DFT results

AM05 predicts that Mg substituting for Sn in Si2GeSn (P-4m2) (under +2% of biaxial strain in the (001) plane, 12.5% Mg) (remark: doubtful: the moment doesn't fit the electron count, so bands are partly filled on this k-mesh) has a total spin moment per cell of 0.863 Bohr magnetons and a largest local spin magnetic moment μ$_{spin}$ of 0.043 Bohr magnetons. r2SCAN+D3(BJ) predicts that Bi substituting for Si in HfSiN2O (P21) (1 in 6) has a total spin moment per cell of 1 Bohr magnetons and a largest local spin magnetic moment μ$_{spin}$ of 0.271 Bohr magnetons. PBE predicts that a $\mathrm{V_{Sc}}^{0}$ center in YScInN$_3$ (Cmmm, #65) (24-atom host supercell) (remark: doubtful: the moment doesn't fit the electron count, so bands are partly filled on this k-mesh) has a total spin moment per cell of 1.674 Bohr magnetons and a largest local spin magnetic moment μ$_{spin}$ of 0.183 Bohr magnetons. rev-vdW-DF2 predicts that Zn substituting for B (site 1 of 2) in BN (P3m1) (under +1% of biaxial strain in the (0001) plane, 1 in 18) has a total spin moment per cell of 1 Bohr magnetons and a largest local spin magnetic moment μ$_{spin}$ of 0.178 Bohr magnetons. SCAN gives a $\mathrm{In_{Ti}}$ center in TiSi$_5$C$_6$ (P3m1, #156) (site fraction 1/4) (remark: doubtful: the moment doesn't fit the electron count, so bands are partly filled on this k-mesh) a total spin moment per cell of 0.808 Bohr magnetons and a largest local spin magnetic moment μ$_{spin}$ of 0.109 Bohr magnetons. PBEsol gives a $\mathrm{Y_{i}}^{0}$ center in YScTa$_2$O$_8$ (P2, #3) (24-atom host supercell) a total spin moment per cell of 1.001 Bohr magnetons and a largest local spin magnetic moment μ$_{spin}$ of 0.308 Bohr magnetons. revPBE gives a $\mathrm{Fe_{Zn}}$ center in MgZnO$_2$ (P$\bar{4}$m2, #115) (site fraction 1/8) a total spin moment per cell of 4.074 Bohr magnetons and a largest local spin magnetic moment μ$_{spin}$ of 3.635 Bohr magnetons. LDA gives a $\mathrm{V_{As}}^{0}$ center in In$_4$Sb$_3$As (P$\bar{4}$3m, #215) (32-atom host supercell) (remark: doubtful) a total spin moment per cell of 0.000 Bohr magnetons and a largest local spin magnetic moment μ$_{spin}$ of 0.000 Bohr magnetons. PBEsol predicts that a $\mathrm{Mn_{Mg}}$ center (next to 2 Se and 2 Te) in Mg$_3$SeTe$_2$ (I$\bar{4}$m2, #119) (16.7% Mn doping) has a total spin moment per cell of 5 Bohr magnetons and a largest local spin magnetic moment μ$_{spin}$ of 4.205 Bohr magnetons. r2SCAN predicts that a $\mathrm{V_{Zn}}^{0}$ center (site 6 of 7) in zinc monosulfide (Cm, #8) (42-atom host supercell) (remark: doubtful: the moment doesn't fit the electron count, so bands are partly filled on this k-mesh) has a total spin moment per cell of 0.867 Bohr magnetons and a largest local spin magnetic moment μ$_{spin}$ of 0.103 Bohr magnetons. PBEsol gives a neutral Ga vacancy in zinc-blende GaSb (F-43m) (32-atom cell) (remark: doubtful) a total spin moment per cell of 0.000 Bohr magnetons and a largest local spin magnetic moment μ$_{spin}$ of 0.000 Bohr magnetons. optB88-vdW predicts that a $\mathrm{V_{Si}}^{0}$ center (site 9 of 11) in GeSi$_{11}$ (Cm, #8) (36-atom host supercell) (remark: doubtful) has a total spin moment per cell of 0.499 Bohr magnetons and a largest local spin magnetic moment μ$_{spin}$ of 0.096 Bohr magnetons.